DFT results

DFT (PBEsol) run on ZnSe (zinc(II) selenide), (10-10) film, ~14 Å thick, outermost Se replaced by Te finished: average distance from each atom to its closest neighbor = 2.439 Å, geometric thickness (center to center of the outermost atoms) = 12.49 Å, distance from a substituted site to the nearest host atom in the film = 2.494 Å
rev-vdW-DF2 run on 2H-WTe2 in P63/mmc, sheet, 4 layers finished: average distance from each atom to its closest neighbor = 2.742 Å, geometric thickness (center to center of the outermost atoms) = 24.82 Å, mean interlayer distance = 7.059 Å
DFT (PBE) run on Sc2AlN3(001) in I4/mmm, no. 139, 19.6 Å thick film finished: average distance from each atom to its closest neighbor = 2.084 Å, extent of the slab's atomic coordinates along the surface normal = 17.22 Å, shortest interatomic distance d_min = 2.039 Å
DFT (PBE) run on Nb3Mo4(001) in C2/m, no. 12, 7.1 Å thick film finished: average distance from each atom to its closest neighbor = 2.662 Å, extent of the slab's atomic coordinates along the surface normal = 5.704 Å, shortest interatomic distance d_min = 2.611 Å
DFT (PBEsol) run on In2AlAs3 in Imm2, (100) surface, 4.2 Å film finished: average distance from each atom to its closest neighbor = 2.477 Å, extent of the slab's atomic coordinates along the surface normal = 2.715 Å, shortest interatomic distance d_min = 2.408 Å
DFT (PBEsol) run on CoNi2Si6(001) in Immm, no. 71, 11.3 Å thick film finished: average distance from each atom to its closest neighbor = 2.294 Å, extent of the slab's atomic coordinates along the surface normal = 9.474 Å, shortest interatomic distance d_min = 2.249 Å
DFT (PBEsol) run on ordered In0.5Ga0.5P(11-20) in P3m1, no. 156, 8.0 Å thick film finished: average distance from each atom to its closest neighbor = 2.377 Å, extent of the slab's atomic coordinates along the surface normal = 6.669 Å, shortest interatomic distance d_min = 2.302 Å
DFT (PBE) run on Pt2Si in I4/mmm, (100) surface, 7.9 Å film finished: average distance from each atom to its closest neighbor = 2.454 Å, extent of the slab's atomic coordinates along the surface normal = 6.028 Å, shortest interatomic distance d_min = 2.429 Å
DFT (PBEsol) run on ordered Hf0.5Ti0.5Si(010) in Pmc2_1, no. 26, 15.3 Å thick film finished: average distance from each atom to its closest neighbor = 2.501 Å, extent of the slab's atomic coordinates along the surface normal = 14.34 Å, shortest interatomic distance d_min = 2.372 Å
DFT (PBEsol) run on Ga2PAs in P3m1, (11-20) surface, 3.9 Å film finished: average distance from each atom to its closest neighbor = 2.315 Å, extent of the slab's atomic coordinates along the surface normal = 2.550 Å, shortest interatomic distance d_min = 2.285 Å
DFT (PBEsol) run on B2 NiMn in Pm-3m, (110) surface, 10.1 Å film finished: average distance from each atom to its closest neighbor = 2.441 Å, extent of the slab's atomic coordinates along the surface normal = 8.233 Å, shortest interatomic distance d_min = 2.371 Å
DFT (PBE) run on ScGaMgO4(11-20) in R3m, no. 160, 5.0 Å thick film finished: average distance from each atom to its closest neighbor = 1.943 Å, extent of the slab's atomic coordinates along the surface normal = 3.673 Å, shortest interatomic distance d_min = 1.866 Å
DFT (PBEsol) run on TiNbCN(11-20) in R3m, no. 160, 9.2 Å thick film finished: average distance from each atom to its closest neighbor = 2.075 Å, extent of the slab's atomic coordinates along the surface normal = 7.711 Å, shortest interatomic distance d_min = 1.970 Å
DFT (PBEsol) run on Fe2Co3 in C2/m, (001) surface, 4.0 Å film finished: average distance from each atom to its closest neighbor = 2.314 Å, extent of the slab's atomic coordinates along the surface normal = 2.763 Å, shortest interatomic distance d_min = 2.292 Å
DFT (PBEsol) run on FeCo3, (001) film, slab thickness ca. 8 Å, Miller indices {111} in the underlying cubic lattice, Al substitution at the outermost Fe positions finished: average distance from each atom to its closest neighbor = 2.425 Å, geometric thickness (center to center of the outermost atoms) = 6.326 Å, distance from a substituted site to the nearest host atom in the film = 2.466 Å
DFT (PBEsol) run on ScBS3(100) in I-4m2, no. 119, 5.1 Å thick film finished: average distance from each atom to its closest neighbor = 2.067 Å, extent of the slab's atomic coordinates along the surface normal = 5.152 Å, shortest interatomic distance d_min = 1.838 Å